Crystal, Symmetry, Case, Functional, Result, experiment
beta-GaSe, P63/mmc, "Be substituting for Ga, 25% Be", rev-vdW-DF2, computed largest Eg near the Fermi energy 0.447 eV; computed E_LUMO − E_HOMO 0.000 eV, "undoped GaSe (hexagonal, P63/mmc): band gap = 2.09 eV"
intermetallic Sc4ZrAg5, P4/mmm, "(110) surface plane, 7.1 Å film", r²SCAN, surface energy σ 1.3 J m⁻², -
indium gallium phosphide (In5GaP6), Pm, -, PBEsol, volume per atom 24 Å³/atom, -
cesium rubidium gold chloride (CsRbAuCl), R3m, -, PBEsol, min. optical phonon freq. at Γ (imag. as negative) 46.93 cm⁻¹, -
scandium iron carbide (Sc2FeC2), C2/m, "(001) surface plane, 10.8 Å film", SevenNet-l3i5 (machine-learned potential), surface energy σ 1.8 J m⁻², -
SiS2, Pna21, "(100) surface, 11.7 Å film", HSE06, surface energy σ 0.7 J m⁻², -
N2TeU2, I4/mmm, "(101) surface plane, 7.3 Å film", PBEsol+D3(BJ)-ATM, vacuum work function 2.2 eV, -
tantalum tin oxide (Ta2SnO6), C2/m, "(010) surface plane, 7.7 Å film", PBEsol, surface energy σ 0.6 J m⁻², -
intermetallic Sc2Ni5Cu5, Pmmm, "neutral vacancy on the nickel sublattice (next to 5 Cu and 3 Ni), 24-atom cell", PBEsol, density of electronic states g(E) within roughly 0.4 eV on either side of the Fermi level 0.711 states/eV per atom, -
barium iron zinc oxide (Ba3Fe2ZnO9), P-3m1, -, r²SCAN, computed E_gap 0.0 eV, -
strontium zirconium oxide (Sr2Zr3O8), C2/m, "sulfur incorporated on the oxygen sublattice (site 1 of 3), 1 in 16", PBEsol, energy of substitution 2.8 eV, -
B3Ca4O10Sm, Cm, "neutral vacancy on the boron sublattice (site 1 of 2), 36-atom cell", PBEsol+SOC, net μ_spin per cell 8.918 Bohr magnetons; maximum atom-resolved spin moment 4.816 Bohr magnetons; maximum absolute m_orb over all atomic sites 1.775 Bohr magnetons, -
BaPbF6, R-3m, "neutral H interstitial, 24-atom cell, from the pure elements", r²SCAN, E_form 0.1 eV, -
HfIn2O7Si, Cm, -, PBEsol, effective mass of electrons 0.41 m_e, -
intermetallic Li4SrBi2, R-3m, -, PBEsol, formation energy from the elements -0.7 eV/atom, -
STe2Zn3, C222, "cadmium incorporated on the zinc sublattice (next to 4 Te), 1 in 12", r²SCAN, length of lattice vector a 4.225 angstrom; unit-cell edge length b 7.082 angstrom; c-axis length 9.427 angstrom; average of the 4 shortest interatomic distances from the doping site 2.779 angstrom; ΔV_atom/V_atom 1.830 %, -